Ba2 S1 Te1(10-14) surface [R-3m, no. 166] by r²SCAN+rVV10 => specific surface energy 0.41 J/m²
Fe8 Ga1(11-26) surface [R-3, no. 148] by r²SCAN => specific surface energy 2.48 J/m²
Cr2Si9C9P4 [R3m], (10-11) surface, no spin by r²SCAN (remark: may be polar) => specific surface energy 2.97 J/m²
C3 Ga2 Ge4 Ti4 V2(010) surface [Cmc2$_{1}$, no. 36] by r²SCAN => specific surface energy 1.52 J/m²
B4 Ti1 W2(112) surface [Pmma, no. 51] by r²SCAN => specific surface energy 2.62 J/m²
Ga2 Ti1 Zn1(111) surface [P4$_{2}$/mmc, no. 131] by r²SCAN => specific surface energy 1.45 J/m²
Cu3Au-type Pt$_{3}$In(111) surface by r²SCAN => specific surface energy 1.42 J/m²
CoGaSn [F-43m], (111) surface, no spin by r²SCAN => specific surface energy 1.09 J/m²
HgCdF4 [P4/mmm], (102) surface by r²SCAN+rVV10 => specific surface energy 0.74 J/m²
β-HfB$_{2}$O$_{5}$(11-1) surface by r²SCAN => specific surface energy 1.15 J/m²
η-MgZn$_{2}$(10-11) surface by r²SCAN => specific surface energy 1.03 J/m²
Zr3Ag2Zn2 [I4/mmm], (001) surface by r²SCAN => specific surface energy 1.39 J/m²